| Compound | System | Theory | A_iso(¹³C) [MHz] | b(¹³C) (where A∥ = a + 2b) [MHz] | Voronoi spin population of the atom [electrons] | l = 0 projected spin population in the atom's PAW sphere [electrons] | p-projected spin magnetization within the atom's PAW sphere [electrons] |
|---|---|---|---|---|---|---|---|
| 4H-SiC | C-vacancy pair (C_Si–V_Si), 4H polytype, charge -3, spin 1/2, on the hexagonal site of Si and the quasi-cubic site of Si, about Cs symmetry, nucleus: C with 4 C at 1.57 to 1.69 Å, part of the defect, 1.57 Å from the atom with the most spin | HSE06 | -30.3 | 0.79 | -0.013 | -0.005 | -0.022 |